Simulation summary

HSE06 predicts that an In dangling bond (backed by two P and one O) with added F near the interface of Al2O3 on In-terminated InP(001) (0.3 Å into the InP from interface 2, the lower cation-terminated (001) face of InP against Al2O3) (remark: one site in one model; the defect moves or rebonds away from this site; the site was built around H, so may be tight; a lower structure may be missing; the passivant also bonds to other atoms; not checked against measurements) has a F dissociation energy to an interstitial site 9.1 Å into InP, E_F at E_V of InP (positive if bound) of 0.85 eV, a fluorine binding energy (> 0 if bound) relative to the interstitial 9.1 Å within InP, E_F at mid-gap of InP of 1.54 eV and an E_bind(F) w.r.t. F_i 9.1 Å into InP, positive if bound, E_F at CBM(InP) of 1.54 eV.